{"compound": "ordered BaHf0.5Zr0.5S3", "space_group": "No. 225", "method": "r²SCAN+rVV10", "nearest-neighbour Hf–S distance [Å]": 2.49, "nearest-neighbour Zr–S distance [Å]": 2.51, "nearest-neighbour Ba–S distance [Å]": 3.53}